First-principles data

hexagonal Sn₃Co₂RuSc₃ [P-62m] by DFT (PBEsol) (remark: doubtful) => largest on-site spin moment 0.146 Bohr magnetons
tetragonal Rh₅FeTi₂B₂ [P4/mbm], neutral v_Rh (4-fold site), 40-atom supercell by DFT (r2SCAN) => largest on-site spin moment 3.422 Bohr magnetons
Sr2CuCrO3S [P4/nmm] by hybrid DFT (HSE06) => largest on-site spin moment 2.483 Bohr magnetons
SrV3O8 [C2/m], (110) surface, 14.0 Å film by DFT-LDA => largest on-site spin moment 0.909 Bohr magnetons
post-perovskite magnesium metagermanate [Cmcm], Ru_Ge, 1 of 6 replaced by DFT (r2SCAN) (remark: doubtful: differences from other cells or methods may come from unequal k-meshes, smearings or other settings) => largest on-site spin moment 1.245 Bohr magnetons
rhombohedral Ni₄SrO₈ [R-3m], N_Ni (site 1 of 2), dopant: N, 6.25% by hybrid DFT (HSE06) (remark: doubtful: the cells may differ in a second way, such as a distortion that only some of them made, so their differences needn't come from the stated change) => largest on-site spin moment 0.921 Bohr magnetons
NiAs-type magnesium telluride, Ge_Te, dopant: Ge, 2.78% by DFT (r2SCAN) (remark: doubtful) => largest on-site spin moment 0.732 Bohr magnetons
monoclinic VMg₂I₆ [C2/m] by EV93 => largest on-site spin moment 2.638 Bohr magnetons